Calculated properties

We ran PBEsol on the (10-10) facet of Zr3CN2 (P-3m1) (11.3 Å film) and found that its E_surf is 2.96 J/m².